DFT results

| crystal | symmetry | functional | D(E) averaged from about 0.2 eV below to about 0.2 eV above EF [states/eV per atom] |
|---|---|---|---|
| Co2TaB4 | Immm, orthorhombic | HISS | 0.203 |